When the recoil ejection of O from the surface of rearranged form of fluorinated β-Ga2O3(010), with terminal F and bridging F (1.37 nm² slab at 0 K, O launched at 9.664 eV along the outward normal from 1.75 Å below the top atom, 3 bonds to substrate Ga, single run) is calculated with r2SCAN molecular dynamics, the ΔE_pot(t = 74.83 fs) is 8.50 eV and the ΔE_pot(t = 95.83 fs) is 8.50 eV.

When polar orthorhombic (Pca21) HfO2 with Lu on 6.25% of the cation sites and compensating vacancies on 1.56% of the O sites (ε_biax = -2%, (001) film, one Hf30Lu2O63 SQS, monodomain, axes: 1 long, 3 along P (P = 0 in fluorite)) is calculated with DFT (LDA) (remark: not checked against measurements), the C44 is 92 GPa, the C55 is 100 GPa and the C66 is 143 GPa.

We ran harmonic transition-state theory on RPBE//rev-vdW-DF2 on the reaction CH3OH* → CH3O* + H* on Rh(111) precovered with 1.9 acac per nm² (1.57 nm² cell, acac: acetylacetonate) (remark: the barrier may be too high, as the path starts above the reactants' lowest state) and found that its log10 of the forward rate constant in s⁻¹ at 200 °C is 2.3, its log10 of the forward rate constant in s⁻¹ at 300 °C is 4.3, its log10 of the forward rate constant in s⁻¹ at 400 °C is 5.7 and its log10 of the reverse reaction rate per site in s⁻¹ at unit coverages and 300 °C is 4.8.

When the reaction NH3(g) + CH3* → NH2* + CH4(g) (exchange with a surface group; the molecule's H atom bonds to the surface group's C atom, and the rest of the molecule stays on the surface) at a surface Ga atom on otherwise clean In0.25Ga0.75N(10-10) surface (neighbouring N atom carrying H, lateral cell area 1.39 nm²) is calculated with rev-vdW-DF2//r2SCAN+rVV10 (remark: not checked against measurements; a higher saddle may lie on the way; one random arrangement of the alloy; the barrier may be largely the molecule's release from another site; the saddle covers only a later part of the step; the saddle covers only part of the step), the energy barrier of the reverse surface reaction, from adsorbed products is 0.61 eV.

When the elementary step H2O* + I* → HI* + OH* on HfSi(210) with Si termination (b < c < a setting) is calculated with r2SCAN+rVV10//rev-vdW-DF2 (remark: not checked against measurements), the ΔE_r (each adsorbed species calculated separately) is 0.90 eV.

We ran harmonic transition-state theory on rev-vdW-DF2 on on Ir(100), the step Ir(cyclo-CCH2CH2CHCHCH2CH2CH)(a) → Ir(a) + cyclo-CCH2CH2CHCHCH2CH2CH(a) (remark: this method missed its lab check on barriers; a much lower path may exist; an earlier saddle may be higher; further bonds break past the saddle) and found that its log10 of the forward rate constant in s⁻¹ at 200 °C is 2.0, its log10 of the forward rate constant in s⁻¹ at 300 °C is 3.9, its log10 of the forward rate constant in s⁻¹ at 400 °C is 5.3 and its log10 of the reverse reaction rate per site in s⁻¹ at unit coverages and 300 °C is 7.6.

When a pair of substitutional tungsten (replacing ruthenium) and interstitial oxygen atoms in Ru (ruthenium) (P6_3/mmc) (96-site supercell, pair separation 3.14 Å, 2 common host neighbors, O coordinated by 4 Ru) is calculated with PBEsol on rescaled r2SCAN geometries (remark: not checked against measurements; the interaction reaches far, so further shells and periodic images may matter), the binding energy E_b (positive values indicate an attractive interaction) is -0.055 eV.

When a Zn atom (bonded to 4 O; 1.90 Å from the defect) at an O vacancy holding one H (charge +1; as H on metal; the missing O was bonded to 1 In and 2 Zn; nearest metals Zn at 1.9 Å, In at 1.9 Å, Zn at 1.9 Å, Ga at 3.5 Å and Ga at 3.7 Å) in amorphous In-Ga-Zn-O (In:Ga:Zn = 1:2:1) is calculated with LAK on r2SCAN geometries (remark: such values missed their lab check; a learned potential made the glass; includes a lasting rearrangement of the glass), the ⁶⁷Zn NQCC (C_Q) is -26.7 MHz.

We ran DD-PBE0 on HSE06 geometries on the Zr_Hf-W_Hf complex in monoclinic hafnium oxide (P2_1/c) (charge 0, spin 1, about C1 symmetry, nucleus: Hf with 7 O at 2.04 to 2.24 Å, 3.4 Å from the atom with the most spin) and found that its net spin within the atom's Voronoi cell is 0.004 electrons.

We ran r2SCAN ΔSCF on r2SCAN+rVV10 geometries on an O atom (bonded to C, and to Si of the surface; one of 3 alike) of intact adsorbed W(CO)6 on bare β-Si3N4(0001) (coverage 0.67 per nm²) (remark: its lab check passed, but had no case like this; the surface is metastable, as it has a lower form) and found that its BE(O 1s) relative to E_vac of the surface prior to adsorption (single-line experimental calibration) is 537.09 eV.

When SiH(GeH3)2–GeH3 + H2O (aqueous Si–Ge cleavage assisted by NH3, SiGe cluster model) (microsolvated by 3 additional H2O, c(etchant) = 1 mol/L, direct path without an adduct) is calculated with ωB97M-V/SMD//B3LYP-D4 (remark: this method missed its lab check), the electronic energy ΔE of the prereaction complex referenced to the free reactants is -30.3 kJ/mol, the electronic energy of the first transition state relative to the separated reactants (Si-O forms, Si-Ge breaks and H transfer) is 33.9 kJ/mol, the intermediate's electronic energy (after bond scission and attachment of a new group to the center) referenced to the reactants at infinite separation is -5.3 kJ/mol, the relative electronic energy of TS2 (H transfer, separated reactants as zero) is 23.2 kJ/mol and the E_el(product complex) − E_el(separated reactants) is -71.5 kJ/mol.

When an O atom (bonded to 4 In; 2.70 Å from the defect) at an O vacancy holding one H (charge +1; as H on metal; the missing O was bonded to 3 In; nearest metals In at 2.0 Å, In at 2.3 Å, In at 3.4 Å, In at 3.6 Å and In at 3.8 Å) in indium zinc oxide (amorphous, 2 In per 1 Zn) is calculated with HSE06 on r2SCAN geometries (remark: such values missed their lab check; a learned potential made the glass), the NQCC C_Q for ¹⁷O is 1.20 MHz.

We ran r2SCAN+rVV10 on a rearranged form of bare C54-TiSi2(001), after adsorbing 3.8 Br per nm² (surface unit cell of 1.57 nm²) (remark: a rebuilt layer, which a real surface needn't reach) and found that its work function Φ is 5.21 eV and its ΔΦ relative to the unmodified surface is 0.71 eV.

We ran HSE06 ΔSCF on r2SCAN+rVV10 geometries on a C atom (in a molecule with no bond to the surface; bonded to H and 2 C; one of 5 alike) of intact adsorbed aniline on CH3-functionalized a-SiO2 with 4.1 Si-CH3 sites per nm² (surface coverage 0.69 nm⁻²) (remark: not checked against measurements; one small patch, and a learned potential made the glass) and found that its C 1s core-level shift (CLS) vs. C bonded to H and 2 C in gas-phase aniline, averaged over 5 such atoms is -1.23 eV.

We ran DFT-PBEsol on a single Co adatom on Cu(111) covered by one pseudomorphic Rh layer (remark: not checked against measurements; the added element's arrangement is assumed) and found that its activation energy for adatom hopping along the easiest direction is 0.173 eV.

When the Si DB (back-bond neighbors: 1 Ge, 1 O, 1 Si) near the SiO2/strained Si0.5Ge0.5(001) interface (in-plane lattice constant of Si) (0.7 Å into the Si0.5Ge0.5 from interface 2, total charge 0, reaction: Si-H → H in one of that atom's back bonds) is calculated with RPBE (remark: one path at one site in one model; the same calculation in HSE06 missed its lab check), the forward activation energy is 1.70 eV, the E_a,rev is 0.02 eV and the reaction energy, ΔE is 1.67 eV.

We ran r2SCAN+rVV10 on the band of the skeletal bend at N bonded to two C and Si (mixed with the motion of the slab's own bonds; the higher in wavenumber of 2 such; one mode per cell) at the reacting site after the step Hf(NEtMe)4 → Hf(NEtMe)3* + NEtMe* on clean Si(100)-p(2×2) with buckled dimers (1.2 nm² supercell) (remark: not checked against measurements; the product may have lower forms; less sure, as it couples to atoms that were held) and found that its IR band intensity per simulation cell (electric field along the surface normal) is 0.5 km/mol.

When an extra Au atom in amorphous HfO2 (charge +2, Fermi level at mid-gap, mean over cells' lowest sites) is calculated with PBEsol on r2SCAN geometries (remark: not checked against measurements; a learned potential made the glass; the glass settled further in some cells; this method may prefer other sites), the formation energy in the Au-rich limit (bulk Au reference) is 3.67 eV and the dissolution energy with respect to a free Au atom is -0.06 eV.

We ran DFT-r2SCAN on a Zn atom (bonded to 4 O; 3.60 Å from the defect) at an O vacancy (charge +2; the missing O was bonded to 1 In, 2 Ga and 1 Zn; nearest metals Zn at 2.2 Å, Ga at 2.3 Å, Ga at 2.4 Å, In at 2.5 Å and Zn at 3.4 Å) in amorphous In-Ga-Zn-O (In:Ga:Zn = 3:1:2) (remark: such values missed their lab check; a learned potential made the glass) and found that its ⁶⁷Zn NQCC (C_Q) is -20.3 MHz and its EFG tensor asymmetry is 0.88.

When a surface Al atom (bonded to 3 N, and to O of the adsorbate; 1.8 Å below the adsorbate-free surface's top heavy atom; one of 2 alike) beside intact adsorbed MoO2Cl2 on AlN(0001) slab with three F adatoms per four first-layer Al atoms (surface coverage 1.00 nm⁻²) is calculated with r2SCAN on r2SCAN+rVV10 geometries (remark: the slab has an unscreened polarization field; a bond of the surface opens), the Al Bader charge (ground state) is 2.42 e, the Bader charge of Al with the core hole (hole charge included) is 2.74 e and the spread of initial-state Al 2p3/2 binding-energy shifts over like sites (maximum minus minimum) is 0.14 eV.

When an isolated Sn adatom at the B-type step (triangular microfacet) on Zn(0001) is calculated with transition-state theory on r2SCAN+rVV10 (remark: this method missed its lab check on barriers; only a scale, as the barrier is under 3 kT), the rate constant k(400 °C) per path for hops along the step's lower edge is 8.2e+10 s⁻¹.

We ran DD-r2SCAN + one-dimensional multiphonon theory with HSE06 coupling on Mg on Si's site next to Si on C's site in 4H-SiC (P63mc) (on the quasi-cubic site of C and the quasi-cubic site of Si, net spin 1 μB at charge +3 and 2 μB at charge +2) (remark: it has rearranged away from the named sites; one charge is never the lowest (negative U); one vibration describes it poorly; from an extrapolated curve; the repulsion is overstated; depends on where the coupling is taken; such values missed their lab check badly, and real capture can be far faster) and found that its σ_p (direct multiphonon, 300 K, q = +2) is 4e-24 cm².

When the gas-phase dissociative electron attachment e⁻ + PMe2(tBu) → PMe(tBu) + CH3⁻ is calculated with CCSD(T)//ωB97X-D3(BJ) (remark: not checked against measurements), the 0 K thermochemical threshold energy is 3.06 eV.

We ran RPBE//rev-vdW-DF2 on the reaction Co(CH2CHCH2)(CO)3* → Co(CH2CHCH)(CO)3* + H* on Si-terminated CoSi2(111) precovered with 6.1 CH2CHCH2 per nm² (1.49 nm² cell) (remark: the surface itself rearranges) and found that its E_TS relative to the gas-phase reactant is 3.87 eV.